First-principles data

[Si(C7H5O3)(OH)3] species in an aqueous medium, tetrahedral, singlet, ligand bound by 1 carboxyl O, protonated at phenolic O; ligand, in any protonation state: salicylate / B3LYP-D4/C-PCM with no outer waters / Si–O(carboxyl) distance: 1.687 angstrom / shortest Si–O(hydroxo) bond distance: 1.616 angstrom / longest Si–OH bond: 1.625 angstrom